When the (100) face of monoclinic YNbO4 (#4) (d_slab = 15.3 Å) is calculated with PBEsol, the surface energy per unit area is 1.05 J m-2. We ran PBEsol on the (010) surface of CoWP (Pnma) (7.5 Å film) (remark: doubtful: it includes the strain energy of another functional's geometry) and found that its surface energy per unit area is 2.87 J m-2. When the (010) face of baddeleyite-type TiO2 (d_slab = 9.7 Å) is calculated with PBEsol, the surface energy per unit area is 2.21 J m-2. Experiment gives TiO2 (rutile, P42/mnm) a mean surface energy of 2.2 J/m² (anhydrous surface). We ran PBEsol on the (11-20) face of trigonal PbSnSSe (#156) (d_slab = 6.2 Å) and found that its surface energy per unit area is 0.40 J m-2. When the (110) face of tetragonal ThCl4 (#141) (d_slab = 17.9 Å) is calculated with r2SCAN+D3(BJ)-ATM, the surface energy per unit area is 0.39 J m-2. We ran LDA on the (10-11) face of trigonal BaCd2Sb2 (#164) (d_slab = 11.0 Å) (remark: doubtful: it includes the strain energy of another functional's geometry) and found that its surface energy per unit area is 0.44 J m-2. When the (001) face of orthorhombic TaNb2Al9 (#71) (d_slab = 11.5 Å) is calculated with WC (remark: doubtful: it includes the strain energy of another functional's geometry), the surface energy per unit area is 2.20 J m-2. We ran PBEsol on the (0001) face of trigonal Te (d_slab = 9.9 Å) and found that its surface energy per unit area is 0.49 J m-2. We ran PET-OMat-S (machine-learned potential) on the (11-20) face of trigonal PdNiBiSb (#156) (d_slab = 4.1 Å) and found that its surface energy per unit area is 0.52 J m-2. We ran r²SCAN on the (11-20) face of rhombohedral KO3Br (#160) (d_slab = 11.8 Å) and found that its surface energy per unit area is 0.20 J m-2. We ran r2SCAN+D3(BJ) on the (11-20) face of trigonal In2AlP2As (#156) (d_slab = 4.2 Å) (remark: doubtful: it includes the strain energy of another functional's geometry) and found that its surface energy per unit area is 0.71 J m-2. When the (110) face of chalcopyrite-type ZnSnSb2 (d_slab = 8.9 Å) is calculated with PBEsol, the surface energy per unit area is 0.54 J m-2. When the (100) face of tetragonal ordered Hf0.2Zr0.8O2 (#87) (d_slab = 8.0 Å) is calculated with MACE-MPA-0 (machine-learned potential), the surface energy per unit area is 1.97 J m-2. We ran PBE on the (110) face of zinc-blende GaAs (#216) (d_slab = 22.4 Å) and found that its surface energy per unit area is 0.57 J m-2. As measured, it has a surface energy of 0.86 J/m² (zinc-blende, (110) face). We ran SevenNet-0 (machine-learned potential) on the (010) face of orthorhombic BaCuF4 (#36) (d_slab = 14.3 Å) and found that its surface energy per unit area is 0.27 J m-2. We ran Stillinger-Weber (force field) on the (11-20) face of rhombohedral ordered Cd0.5Hg0.5S (#160) (d_slab = 8.4 Å) and found that its surface energy per unit area is 0.79 J m-2. We ran PBE on the (11-20) face of trigonal LaYO3 (#156) (d_slab = 7.6 Å) and found that its surface energy per unit area is 0.98 J m-2. We ran PBEsol on the (110) face of face-centered cubic Pt (d_slab = 5.6 Å) (remark: doubtful: it includes the strain energy of another functional's geometry) and found that its surface energy per unit area is 2.32 J m-2. As measured, Pt (Fm-3m) has a mean surface energy of 2.28 J/m² (polycrystal). We ran PET-MAD-S 1.6 (machine-learned potential) on the (110) face of orthorhombic PtAgCu2 (#25) (d_slab = 8.8 Å) and found that its surface energy per unit area is 1.33 J m-2. We ran PBEsol on the (11-20) face of wurtzite ZnS (#186) (d_slab = 7.6 Å) and found that its surface energy per unit area is 0.47 J m-2. When the (11-20) face of trigonal Ge2SiC (#156) (d_slab = 8.8 Å) is calculated with PBEsol, the surface energy per unit area is 0.44 J m-2. When the (11-20) face of hexagonal Cu2CdSn (#187) (d_slab = 4.2 Å) is calculated with PBEsol (remark: doubtful: it includes the strain energy of another functional's geometry), the surface energy per unit area is 0.96 J m-2. We ran PBE on the (10-10) surface of NbAl5 (P6322) (13.0 Å film) and found that its surface energy per unit area is 1.66 J m-2. We ran PBE on the (001) face of orthorhombic Sc2AlN3 (#71) (d_slab = 18.5 Å) and found that its surface energy per unit area is 2.55 J m-2.